{"formula": "Cs4NpO5 (cesium neptunium oxide)", "sg": "I4", "xc": "r2SCAN+rVV10", "net moment [μB/atom]": 0.00}
{"formula": "NaBeTiTe3 (sodium beryllium titanium telluride)", "sg": "P21/m", "xc": "r2SCAN+rVV10", "net moment [μB/atom]": 0.17}
{"formula": "C14H16CuN6S2", "sg": "Cmc21", "xc": "r2SCAN+rVV10", "net moment [μB/atom]": 0.03}
{"formula": "Cs2Cu3HfF12 (cesium copper hafnium fluoride)", "sg": "R-3m", "xc": "r2SCAN", "net moment [μB/atom]": 0.06}
{"formula": "Co5Zn2GaB2 (cobalt zinc gallium boride)", "sg": "P4/mbm", "xc": "r2SCAN", "net moment [μB/atom]": 0.00}
{"formula": "intermetallic V2Ru3", "sg": "I4/mmm", "xc": "r2SCAN", "net moment [μB/atom]": 0.00}
{"formula": "intermetallic Co2Rh9Ir", "sg": "P4/mmm", "xc": "r2SCAN", "net moment [μB/atom]": 0.00}
{"formula": "La5Zn2Sb (lanthanum zinc antimonide)", "sg": "I4/mcm", "xc": "r2SCAN", "net moment [μB/atom]": 0.08}
{"formula": "intermetallic La5In4", "sg": "C2/m", "xc": "r2SCAN", "net moment [μB/atom]": 0.14}
{"formula": "Zn2CoCl6 (zinc cobalt chloride)", "sg": "C2/c", "xc": "r2SCAN+U+rVV10", "net moment [μB/atom]": 0.00}
{"formula": "CeAgBr6 (cerium silver bromide)", "sg": "P-1", "xc": "r2SCAN+rVV10", "net moment [μB/atom]": 0.00}
{"formula": "intermetallic CrFeCo6", "sg": "P-6m2", "xc": "r2SCAN", "net moment [μB/atom]": 1.13}